First-principles data

At the SevenNet-0 (machine-learned potential) level, L12 Pd3Pt (Pm-3m) shows an energy of mixing from Pd and Pt in the Fm-3m structure of -15.61 meV/atom.